crystal & symmetry & case & method & electronic DOS in a window of about ±0.4 eV centered on the Fermi energy [states/eV per atom] \\
\hline
MoWGe2Si2 & P4mm & 2 + 2 superlattice & GGA-PBEsol & 0.165 \\